Simulation summary

harmonic transition-state theory on optB88-vdW//rev-vdW-DF2 run on SiF₄* dissociation to SiF₃* + F* over Si-terminated HfSi(210) (lattice constants b < c < a) (remark: the same calculation in rev-vdW-DF2 missed its lab check on barriers; DFT didn't follow the whole path) finished: log10 of the forward rate constant in s⁻¹ at 200 °C = 10.4, log10 of the forward rate constant in s⁻¹ at 300 °C = 10.6, log10 of the forward rate constant in s⁻¹ at 400 °C = 10.8, log10 of the reverse rate constant in s⁻¹ at 300 °C, per site at unit coverages = 1.7, log₁₀ of the surface reaction probability per collision from the gas phase at 300 °C = -0.9
harmonic transition-state theory on r2SCAN+rVV10//rev-vdW-DF2 run on reaction Ir(MeCp)(cod)* → Ir(MeCp)* + cod* on Ir(111) precovered with 1.2 (MeCp) per nm², 1.61 nm² cell, cod: 1,5-cyclooctadiene (remark: the same calculation in rev-vdW-DF2 missed its lab check on clean surfaces' barriers; a lower path, on which other bonds change too, may exist; DFT didn't follow the whole path; may be too fast, as any rise to the separated fragments isn't counted) finished: log10 of the forward rate constant in s⁻¹ at 200 °C = -7.4, log10 of the forward rate constant in s⁻¹ at 300 °C = -3.8, log10 of the forward rate constant in s⁻¹ at 400 °C = -1.2, log10(sr) at 300 °C, with sr the reactive sticking coefficient without blocking by the layer = -9.1
harmonic transition-state theory on optB88-vdW//rev-vdW-DF2 run on the reaction AlH(CH3)2* → AlH(CH3)* + CH3* on Al/Rh-terminated RhAl(110) precovered with 15.8 Al per nm², 1.01 nm² cell (remark: the same calculation in rev-vdW-DF2 missed its lab check on clean surfaces' barriers; the surface itself rearranges) finished: log10 of the forward rate constant in s⁻¹ at 200 °C = 12.4, log10 of the forward rate constant in s⁻¹ at 300 °C = 12.4, log10 of the forward rate constant in s⁻¹ at 400 °C = 12.4, log₁₀ of the surface reaction probability per collision from the gas phase at 300 °C = 0.0
harmonic transition-state theory on r2SCAN+rVV10//rev-vdW-DF2 run on reaction Ni(Me-amd)2* + H* → Ni(Me-amd)* + HMe-amd* on Al/Ni-terminated NiAl(110) precovered with 11.0 H per nm², 1.64 nm² cell, HMe-amd: N,N'-dimethylacetamidine, Me-amd: N,N'-dimethylacetamidinate (remark: the same calculation in rev-vdW-DF2 missed its lab check on clean surfaces' barriers; the barrier may be far too high, as the path may not begin at the reactant's lowest pose; the surface itself rearranges; the layer rearranges into a higher form than its reference, and a lower one may exist; the path's real top is probably higher; the barrier may be too low, as DFT didn't follow the whole path; a lower path may have been missed; only an estimate, as no saddle converged; may be too fast, as any rise to the separated fragments isn't counted) finished: log10(kf/s⁻¹) at 200 °C, per site at unit coverages = -17.6, log10(kf/s⁻¹) at 300 °C, per site at unit coverages = -12.1, log10(kf/s⁻¹) at 400 °C, per site at unit coverages = -8.3
harmonic transition-state theory on RPBE//rev-vdW-DF2 run on the reaction Al(CH3CH(CH2)CH3)3* + CuI* → Al(CH3CH(CH2)CH3)3I* + Cu* on Al/Cu-terminated η2-CuAl(001) (axes b < c < a) (remark: a pose with a barely broken bond is lower; only an estimate, as no saddle converged) finished: log10(kf/s⁻¹) at 200 °C, per site at unit coverages = -0.4, log10(kf/s⁻¹) at 300 °C, per site at unit coverages = 1.8, log10(kf/s⁻¹) at 400 °C, per site at unit coverages = 3.3
harmonic transition-state theory on rev-vdW-DF2 run on the reaction CH3OH* + O* → CH3O* + OH* on Mo(110) precovered with 10.7 O per nm², 1.12 nm² cell (remark: this method missed its lab check on clean surfaces' barriers; the layer has a lower arrangement that the search missed; the layer rearranges into a higher form than its reference, and a lower one may exist) finished: log10(kf/s⁻¹) at 200 °C, per site at unit coverages = 7.0, log10(kf/s⁻¹) at 300 °C, per site at unit coverages = 8.0, log10(kf/s⁻¹) at 400 °C, per site at unit coverages = 8.6
harmonic transition-state theory on RPBE//rev-vdW-DF2 run on reaction Co(tmeda)Cl2* → CoCl2* + tmeda* on Si-terminated CoSi2(111) precovered with 8.1 Cl per nm², 1.49 nm² cell, tmeda: tetramethylethylenediamine (remark: the surface itself rearranges; only an estimate, as no saddle converged; may be too fast, as any rise to the separated fragments isn't counted) finished: log10 of the forward rate constant in s⁻¹ at 200 °C = -1.4, log10 of the forward rate constant in s⁻¹ at 300 °C = 1.6, log10 of the forward rate constant in s⁻¹ at 400 °C = 3.6, log10(sr) at 300 °C, with sr the reactive sticking coefficient without blocking by the layer = -16.3
harmonic transition-state theory on RPBE//rev-vdW-DF2 run on N₂H₄ decomposition (N₂H₄* → 2 NH₂*) on Rh(211) predosed with 1.7 EtCp per nm², slab area 1.78 × 10⁻¹⁴ cm² per cell finished: log10 of the forward rate constant in s⁻¹ at 200 °C = 12.3, log10 of the forward rate constant in s⁻¹ at 300 °C = 12.5, log10 of the forward rate constant in s⁻¹ at 400 °C = 12.6, log10 of the reverse rate constant in s⁻¹ at 300 °C, per site at unit coverages = -8.4